HSE06 on r2SCAN geometries gives Sb substituting for Si at the 30° Shockley partial in cubic Si in Fd$\bar{3}$m (Burgers vector 1/6⟨112⟩, line along ⟨110⟩, glide plane (111), core structure: glide set, with its core atoms paired along the line, one defect per 15.4 Å of line) (remark: the same calculation in r2SCAN missed its lab check) a binding energy to the dislocation (positive = attractive) at a Fermi level 0.16 eV above the VBM of 0.20 eV and a binding energy to the dislocation (positive = attractive) at a Fermi level 1.11 eV above the VBM of 0.20 eV.